With r2SCAN, we obtain for Ti3Mo2Co (P4/mmm) a unit-cell edge length a of 3.096 Å, a c-axis lattice parameter of 9.341 Å, a mass density of 7.317 g/cm³ and an average nearest-neighbor distance of 2.675 Å.
With r2SCAN, we obtain for NiAlP (F-43m) a unit-cell edge length a of 5.431 Å, a mass density of 4.836 g/cm³ and an average nearest-neighbor distance of 2.352 Å.
Calculations on Y2IrSi (Amm2) (-1% uniaxial strain along [001]) with r2SCAN yield a unit-cell edge length a of 3.964 Å, a unit-cell parameter b of 4.201 Å, a c-axis lattice parameter of 10.53 Å, a mass density of 7.536 g/cm³, an average nearest-neighbor distance of 2.721 Å and a shortest Ir–neighbor distance in the first coordination shell of 2.466 Å.
With r2SCAN, we obtain for Sr2AlAsO6 (Fm-3m) (uniaxial strain ∥ [111]: +1%) a unit-cell edge length a of 7.561 Å, a mass density of 5.733 g/cm³, an average nearest-neighbor distance of 2.020 Å, a shortest Sr–neighbor distance in the first coordination shell of 2.663 Å, a maximum first-shell Sr–neighbour separation r_max of 2.688 Å and an average lateral strain of -0.144 %.
With r2SCAN, we obtain for CsLaS2 (R3m) a unit-cell edge length a of 4.316 Å, a c-axis lattice parameter of 24.50 Å, a mass density of 4.234 g/cm³ and an average nearest-neighbor distance of 3.074 Å.
With PBEsol, we obtain for Ti2Pt2NiCuAl2 (P-4m2) (uniaxial strain ∥ [001]: -1%) a unit-cell edge length a of 4.311 Å, a c-axis lattice parameter of 5.994 Å, a mass density of 9.869 g/cm³, an average nearest-neighbor distance of 2.616 Å, a shortest Ni–neighbor distance in the first coordination shell of 2.607 Å and a maximum first-shell Ni–neighbour separation r_max of 2.624 Å.
With HSE06, we obtain for Sr3GeO5 (P-43m) (P = 20 GPa) a unit-cell edge length a of 5.037 Å, a mass density of 5.398 g/cm³, an average nearest-neighbor distance of 2.022 Å, a shortest O–neighbor distance in the first coordination shell of 1.706 Å, a maximum first-shell O–neighbour separation r_max of 2.656 Å and a volumetric strain of -14.58 %.
Calculations on BaCu2GeSe4 (I222) with r2SCAN yield a unit-cell edge length a of 6.527 Å, a unit-cell parameter b of 7.666 Å, a c-axis lattice parameter of 8.360 Å, a mass density of 5.184 g/cm³, an average nearest-neighbor distance of 2.450 Å and a shortest Ge–neighbor distance in the first coordination shell of 2.380 Å. As measured, BaCu2GeSe4 (trigonal, P31) has a density of 5.462 g/cm³ (single crystal, from X-ray cell).
With r2SCAN, we obtain for K2SCl6 (C2/m) a unit-cell edge length a of 11.94 Å, a unit-cell parameter b of 6.895 Å, a c-axis lattice parameter of 6.896 Å, a mass density of 2.313 g/cm³, an average nearest-neighbor distance of 2.569 Å and a lattice parameter β (conventional cell) of 125.3 °.
With r2SCAN, we obtain for MoRu2 (I4/mmm) a unit-cell edge length a of 2.710 Å, a c-axis lattice parameter of 11.65 Å, a mass density of 11.56 g/cm³ and an average nearest-neighbor distance of 2.665 Å.
Calculations on ordered Cd0.8Hg0.2S0.8Te0.2 (Imm2) with HSE06 yield a unit-cell edge length a of 4.275 Å, a unit-cell parameter b of 4.276 Å, a c-axis lattice parameter of 29.93 Å, a mass density of 5.499 g/cm³, an average nearest-neighbor distance of 2.588 Å and a shortest S–neighbor distance in the first coordination shell of 2.560 Å.
Calculations on ordered Sn0.4Ge0.6S0.4Te0.6 (Cm) (uniaxial strain ∥ [100]: +0.5%) with HSE06 yield a unit-cell edge length a of 7.745 Å, a unit-cell parameter b of 4.142 Å, a c-axis lattice parameter of 16.91 Å, a mass density of 5.553 g/cm³, an average nearest-neighbor distance of 2.672 Å and a shortest Ge–neighbor distance in the first coordination shell of 2.444 Å.